Calculated properties

Ca3AsCl3 (Pm-3m) by r²SCANh -> theoretical minimum direct band gap 2.77 eV, crystal density 2.64 g cm⁻³
AlI3 (P2_1/c) by r²SCAN+rVV10 -> net spin moment 0.00 Bohr magnetons per atom
V2SnC MAX phase by r2SCAN (remark: the magnetic order is undecided) -> net spin moment 0.00 Bohr magnetons per atom
Li2HgAl (F-43m) by PBEsol -> electrical resistivity at 300 K 7.1 μΩ cm
KCu4S3 (P4/mmm), wavelength: 2480, thickness: 10 by r²SCAN, for the best-conducting or the mean polarisation -> lowest plasmon energy (best-conducting or mean polarization) 1.05 eV
K2(OH)Br (P21/m) by G0W0 from r²SCAN (with r²SCAN's spin-orbit coupling added) -> smallest direct bandgap in single-shot GW (G₀W₀) with spin–orbit effects 6.81 eV, theoretical difference between the direct and fundamental band gaps (G0W0+SOC) 0.00 eV
MgCdO2 (Pna2_1) by r2SCAN -> net spin moment 0.00 Bohr magnetons per atom
Tc2Os7C (P6_3/mmc) by r2SCAN -> E_f 0.03 eV atom⁻¹
NaLiO (P2_13) by the learned potential PET-MAD, at its own relaxed structure and not DFT's -> volume from machine-learning force field relaxation without DFT refinement 11.35 Å³/atom, energy of formation from structural optimisation using only a machine-learning force field -1.645 eV atom⁻¹, energy relative to competing phases after MLIP-only relaxation 34 meV per atom
Eu3MgSi2O8 (C2/c) by r2SCAN -> largest atomic magnetic moment 6.78 μ_B, saturation magnetisation μ_0M_s 1.37 T, min(E_non-FM) − E_FM 5 meV per magnetic atom
C15 LuRh2 (Fd-3m) by r²SCAN+rVV10, for the best-conducting or the mean polarisation -> lowest plasmon energy (best-conducting or mean polarization) 10.22 eV
LiMgPdPt (F-43m) by PBEsol -> ρ_el-ph (T = 300 K, lowest-resistivity direction) 3.06 μΩ cm, ratio of the resistivity along the least conductive direction to that along the most conductive 1.00, phonon-limited electrical resistivity at 77 K from the Ziman formula 0.57 μΩ cm, temperature coefficient of the phonon-limited resistivity at 300 K 0.36 % per K, electron momentum relaxation time at 300 K (Drude model) 34.7 fs, plasma frequency (PBEsol) 6.79 eV
Gd3MgH8 (Pm-3m) by r2SCAN -> crystal density 6.08 g cm⁻³, energy relative to competing phases 41 meV per atom, cohesive energy E_c 3.30 eV atom⁻¹, DOS(E_F) 0.15 per eV per atom
NaLi2TlCl6 (C2/m) by r2SCAN -> optical dielectric constant 3.26
NaSbO2 (C2/c) by a calculation of effective masses (r²SCAN on HSE06's structure, without spin-orbit coupling) -> m_h* along the lightest direction 0.78 m₀, hole effective mass in the heaviest direction 2.88 m₀, VB1–VB2 splitting at the VBM 1.25 eV, smallest vertical gap to the next band up among states near the conduction band edge 1.41 eV, minimum energy spacing between the highest and second-highest valence bands near the band edge 0.87 eV
KAuC3 (P-3m1) by r²SCAN+rVV10 -> width of the transparency window above the lowest plasmon 0.00 eV, energy width of the hyperbolic regime 1.17 eV, C* 13, CIE L* 63, a* 2, b* (yellowness/blueness) 13
Na2ZnSiTe4 (C2) by r²SCAN+rVV10 -> E_f -0.60 eV atom⁻¹
SrO2 (I4/mmm) by r2SCAN -> optical dielectric constant calculated with r2SCAN 3.10
Y3Ni2 (R-3) by r2SCAN -> E_f -0.28 eV atom⁻¹
SrMg2Pd2 (I4/mmm) by r2SCAN -> line resistivity at 8 nm linewidth and 300 K (square cross-section, r2SCAN) 17.6 μΩ cm
Cs2PtP2 (Cmcm) by HSE06 -> theoretical minimum direct band gap 1.90 eV
MgO (Fm-3m) by time-dependent LDA -> energy of the dominant peak in the electron energy-loss spectrum from time-dependent DFT 22.8 eV
TlGaO2 (Ima2) by r2SCAN -> E_f -1.57 eV atom⁻¹
Hf3TiO8 (P2) by r2SCAN -> E_f -3.65 eV atom⁻¹
MgGa2ZrN4 (R3m) by PBEsol -> crystal density 5.39 g cm⁻³
TlPd2Te2 (I4/mmm), wavelength: 633, thickness: 10 by PBE -> smallest principal plasma frequency ħω_p 4.08 eV, width of the transparency window above the lowest plasmon 0.00 eV, reflectance R at λ = 633 nm 30 %, plasmonic figure of merit −ε′/ε″ at 633 nm 0.00, CIE L* 66, a* 0.00
MgPt2ZnSn2 (P-4m2), wavelength: 633, thickness: 10 by PBEsol, for the best-conducting or the mean polarisation -> lowest plasmon energy (best-conducting or mean polarization) 14.42 eV
Tl2SeO3 (P-3) by r²SCAN+rVV10, averaged at 300 K -> average effective mass of holes 0.72 m₀
K2AlBiH2 (Imm2) by r2SCAN -> crystal density 3.44 g cm⁻³, energy relative to competing phases -23 meV per atom, cohesive energy E_c 2.44 eV atom⁻¹
LiMgHgIn (F-43m) by r2SCAN -> net spin moment 0.00 Bohr magnetons per atom
Ag3GeS3Cl (Cmc2_1) by r2SCAN -> volume 23.0 Å³/atom
scheelite-type NaTcO4 (I4_1/a) by DD-r²SCANH with spin-orbit coupling -> DD-r2SCANH minimum direct gap minus fundamental gap 0.00 eV